Calculated properties

B2 Ba1 Rh2 (space group No. 139), neutral native B interstitial, simulation box of 25 atoms by DFT (PBEsol) -> density of states within about 0.4 eV of the Fermi level 0.339 states/eV per atom